Computed values

Pd3Ni3Sn2 (Pmmm, orthorhombic), neutral point defect Va(Pd) (next to 6 Ni, 2 Pd and 4 Sn), 32-atom host supercell, chemical potentials taken from the elemental phases
functional: SevenNet-0 (machine-learned potential)
defect formation energy: 1.09 eV

Mg3Y2Cu (P6_3/mmc, hexagonal), (10-10) slab, thickness t = 5.1 Å
functional: r²SCAN+SOC
work function: 3.28 eV